Computed values

We ran DFT (PBEsol) on a Mg_Ga center in Cd₂GaTaP₄ in Pmm2, orthorhombic (site fraction 1/4) and found that its ΔE_sub is 0.3 eV.

When a C_Si center (next to 3 Si and 1 Sn) in ordered Sn₀.₁₂₅Si₀.₈₇₅ in P4̄3m, cubic (site fraction 1/28) is calculated with BLYP (remark: doubtful: it includes the strain energy of another functional's geometry), the ΔE_sub is 1.5 eV.

We ran PBE+D3(BJ) on a Sb_Mo center in MoSSe in P3̄m1, trigonal (-3% biaxial strain in the (0001) plane (indexed on the ordered cell), 1 in 8) and found that its ΔE_sub is 5.8 eV.

We ran r2SCAN meta-GGA on an Al_Zn center in ordered Mg₀.₇₅Zn₀.₂₅O in Pm3̄m, cubic (site fraction 1/4) (remark: doubtful) and found that its ΔE_sub is -1.1 eV.

When B substituting for Zn in Mg2CdZnO4 in Pmm2 (1 in 4) is calculated with DFT (PBEsol), the ΔE_sub is 0.3 eV.

When a Te_Sb center in rhombohedral elemental antimony in R3̄m, rhombohedral (site fraction 1/32) is calculated with rSCAN (remark: doubtful: it includes the strain energy of another functional's geometry), the ΔE_sub is 0.4 eV.

We ran SevenNet-0 (machine-learned potential) on Bi substituting for Ge in Ca4SiGe in P4/mmm (1 in 4) and found that its ΔE_sub is -0.7 eV.

When an Al_Si center in ordered Ge₀.₈₇₅Si₀.₁₂₅ in P3m1, trigonal (site fraction 1/4) is calculated with DFT (PBEsol) (remark: doubtful), the ΔE_sub is 0.2 eV.

We ran optB88-vdW on Cl substituting for B in AlB2-type ZrB2 in P6/mmm (1 in 16) (remark: doubtful: it includes the strain energy of another functional's geometry) and found that its ΔE_sub is 6.7 eV.

We ran DFT (PBEsol) on a Si_Al center (4-fold site) in Al₂CS in P3m1, trigonal (site fraction 1/18) and found that its ΔE_sub is 2.2 eV.

When a Sb_Si center in ordered Si₀.₅Ge₀.₅ in P3̄m1, trigonal (site fraction 1/18) is calculated with PET-OMat-S (machine-learned potential), the ΔE_sub is 0.6 eV.

We ran DFT (PBEsol) on an Al_Hg center in Hg₂ZnTe₃ in C2, monoclinic (site fraction 1/8) and found that its ΔE_sub is 0.1 eV.

When P substituting for As (site 3 of 5) in Ga3Al3As5Sb in P3m1 (1 in 15) is calculated with DFT (PBE) (remark: doubtful), the ΔE_sub is -0.1 eV.

When Hg incorporated on the Sc sublattice in thallium scandium sulfide (TlScS$_2$) in P6$_3$/mmc, no. 194 (doped at 1 in 8, biaxially strained by +1% in the (0001) plane) is calculated with MACE-MPA-0 (machine-learned potential), the ΔE_sub is 5.5 eV.

When an I_Te center (3-fold site) in ordered Sb₂Se₁.₅Te₁.₅ in P1̄, triclinic (site fraction 1/9) is calculated with revPBE (remark: doubtful: it includes the strain energy of another functional's geometry), the ΔE_sub is 0.1 eV.

We ran r2SCAN+rVV10 on a Bi_Hf center in ordered Hf₀.₅Ti₀.₅Te₂ in P3̄m1, trigonal (site fraction 1/4) and found that its ΔE_sub is 3.3 eV.

When Ni substituting for Zn in Be4PdZn in F-43m (1 in 4) is calculated with DFT (PBE), the ΔE_sub is -0.6 eV.

We ran rev-vdW-DF2 on Cr substituting for Fe in FeI2 in P-3m1 (1 in 8) and found that its ΔE_sub is -0.5 eV.

We ran SevenNet-l3i5 (machine-learned potential) on a Si_Ga center in ordered Ga₀.₅Al₁.₅O₃ in R3, rhombohedral (site fraction 1/4) and found that its ΔE_sub is -0.3 eV.

We ran PET-OMat-S (machine-learned potential) on a Ge_Sb center in K₅CuSb₂ in R3̄m, rhombohedral (+1.2% biaxial strain in the (0001) plane (indexed on the ordered cell), 1 in 8) and found that its ΔE_sub is 1.7 eV.

When a Sb_Zr center in t-zirconium(IV) oxide (site fraction 1/8) is calculated with DFT (PBE) (remark: doubtful), the ΔE_sub is 7.6 eV.

We ran rev-vdW-DF2 on a Si_Bi center (site 2 of 2) in GeBi₂Te₄ in R3m, rhombohedral (site fraction 1/8) and found that its ΔE_sub is 0.9 eV.

We ran DFT (PBEsol) on Hf substituting for Sc in B2 ScRu in Pm-3m (1 in 16) (remark: doubtful) and found that its ΔE_sub is -0.8 eV.

When a Ta_Hf center in HfNb₂CN₂ in P3̄m1, trigonal (site fraction 1/4) is calculated with DFT (PBE) (remark: doubtful: it includes the strain energy of another functional's geometry), the ΔE_sub is 1.7 eV.

When a Sc_Zr center in ordered Hf₀.₅Zr₀.₅N in P6̄m2, hexagonal (site fraction 1/9) is calculated with r2SCAN meta-GGA, the ΔE_sub is -0.2 eV.

We ran MACE-MPA-0 (machine-learned potential) on an Al_Ni center in fcc nickel (site fraction 1/27) and found that its ΔE_sub is -1.5 eV.

When a Ti_Zr center in ordered Hf₀.₅Zr₀.₅O₂ in Pmn2₁, orthorhombic (site fraction 1/4) is calculated with DFT (PBEsol), the ΔE_sub is 1.3 eV.

When Ag substituting for Pd in cubic Laves phase SrPd2 in Fd-3m (1 in 16) is calculated with r2SCAN meta-GGA (remark: doubtful: it includes the strain energy of another functional's geometry), the ΔE_sub is 0.6 eV.

We ran DFT (PBEsol) on an Al_Mg center (site 1 of 2) in ordered Mg₀.₅Zn₀.₅O in Cm, monoclinic (site fraction 1/9) and found that its ΔE_sub is -0.1 eV.

We ran DFT-LDA on I substituting for Cl in α-CsCl in Pm-3m (1 in 16) (remark: doubtful: it includes the strain energy of another functional's geometry) and found that its ΔE_sub is 1.0 eV.

We ran PET-OMat-S (machine-learned potential) on an Al_Zn center (site 1 of 2) in Zn₂HfSnO₆ in R3, rhombohedral (site fraction 1/8) and found that its ΔE_sub is -2.9 eV.

When a Se_P center in Al₂NP in P3m1, trigonal (site fraction 1/9) is calculated with DFT (PBE) (remark: doubtful: it includes the strain energy of another functional's geometry), the ΔE_sub is 0.3 eV.